First-principles data

When a neutral Ta-on-Hf antisite (site 2 of 3) in Hf5Ta2C7 (P-1) (28-atom cell, from the pure elements) is calculated with OFR2 (remark: doubtful: it includes the strain energy of another functional's geometry), the formation energy is 0.9 eV.

We ran PBEsol on a neutral native gallium interstitial in GaSr4Zn3 (Pmm2) (pure-element reservoirs, 32-atom supercell) and found that its formation energy is 0.2 eV.

When InMgZn (P-6m2) is calculated with PBEsol, the formation energy is 0.0 eV per atom.

When arsenic at the sulfur position (site 3 of 5) in a sheet of ordered Hf0.5Zr0.5S1.25Te0.75 (on 1 of 15 sublattice sites) is calculated with r2SCAN, the density of states within about 0.4 eV of the Fermi level is 0.121 states/eV per atom.